Simulation summary

With r2SCAN meta-GGA, we obtain for KLi2Sb [Pmmn] a conduction-band density of states effective mass of 0.328 m0, an electron effective mass in the lightest direction of 0.227 m0, a largest principal value of the conduction-band effective mass tensor of 0.442 m0, an interband spacing to the next-higher band at the electron band edge of 0.56 eV, a hole DOS mass of 0.951 m0 and a mh* along the lightest direction of 0.195 m0.
Calculations on Hg4As2ICl [Pmma] with r2SCAN+D4 yield a conduction-band density of states effective mass of 0.14 m0, a minimum energy separation to the next conduction band for states near the CBM of 0.83 eV, an electron effective mass in the lightest direction of 0.07 m0, a largest principal value of the conduction-band effective mass tensor of 0.24 m0, an interband spacing to the next-higher band at the electron band edge of 0.95 eV and a hole DOS mass of 1.46 m0.
With r2SCAN+rVV10, we obtain for orthorhombic zinc tin nitride [Pna2_1] a conduction-band density of states effective mass of 0.07 m0, an electron effective mass in the lightest direction of 0.08 m0, a largest principal value of the conduction-band effective mass tensor of 0.08 m0, an interband spacing to the next-higher band at the electron band edge of 2.76 eV, a hole DOS mass of 1.59 m0 and a mh* along the lightest direction of 0.87 m0.
Calculations on GST-225 [P3m1] with r2SCAN+D4 yield a conduction-band density of states effective mass of 1.56 m0, a minimum energy separation to the next conduction band for states near the CBM of 0.00 eV, an electron effective mass in the lightest direction of 0.17 m0, a largest principal value of the conduction-band effective mass tensor of 1.01 m0, an interband spacing to the next-higher band at the electron band edge of 0.32 eV and a hole DOS mass of 0.24 m0.